First-principles data

crystal & symmetry & system & method & electronic density of states near the Fermi level (within about 0.4 eV) [states/eV per atom] \\
\hline
corundum-type titanium sesquioxide & No. 167 & neutral Ti vacancy (VTi), 40-atom cell & DFT-PBE & 0.525 \\